Calculated properties

With HSE06 with spin–orbit coupling, we obtain for holes in BaAg₂GeSe₃S (#1) a thermopower at 600 K for a doping level of 1e+18 cm⁻³ of 465 μV K⁻¹, a thermopower at 600 K for a doping level of 1e+19 cm⁻³ of 271 μV K⁻¹ and a thermopower at 600 K for a doping level of 1e+20 cm⁻³ of 106 μV K⁻¹. Calculations on conduction electrons in SrYSi₄N₇ (#186) with HSE06 with spin–orbit coupling yield a thermopower at 600 K for a doping level of 1e+18 cm⁻³ of -520 μV K⁻¹, a thermopower at 600 K for a doping level of 1e+19 cm⁻³ of -326 μV K⁻¹, a thermopower at 600 K for a doping level of 1e+20 cm⁻³ of -169 μV K⁻¹ and a thermopower at 600 K for a doping level of 1e+21 cm⁻³ of -64 μV K⁻¹. With r²SCAN with spin–orbit coupling, we obtain for holes in ScInS₂ (#160) (remark: The undoped crystal's own electrons and holes change the coefficient by 10 μV/K or more up to 10¹⁸ per cm³ at 600 K and up to 10¹⁹ at 900 K, and the second set's often at heavier doping and lower temperature too. Those values hang on the gap, and on giving electrons and holes the same relaxation time. r2SCAN usually makes a gap too narrow. HSE06 gives these bands a gap of 0.88 eV) a thermopower at 600 K for a doping level of 1e+18 cm⁻³ of 370 μV K⁻¹, a thermopower at 600 K for a doping level of 1e+19 cm⁻³ of 281 μV K⁻¹ and a thermopower at 600 K for a doping level of 1e+20 cm⁻³ of 112 μV K⁻¹. Calculations on conduction electrons in RbSn₂Cl₅ (#140) with r²SCAN with spin–orbit coupling yield a thermopower at 600 K for a doping level of 1e+18 cm⁻³ of -601 μV K⁻¹, a thermopower at 600 K for a doping level of 1e+19 cm⁻³ of -404 μV K⁻¹, a thermopower at 600 K for a doping level of 1e+20 cm⁻³ of -216 μV K⁻¹ and a thermopower at 600 K for a doping level of 1e+21 cm⁻³ of -108 μV K⁻¹.